DFT results

Calculations on BaCu in Pm-3m with PBE+SOC yield a formation energy from the elements of 0.06 eV/atom.

Calculations on rhenium molybdenum sulfide (ReMo3S8) in P-6m2 with rev-vdW-DF2 yield a formation energy from the elements of -0.89 eV/atom.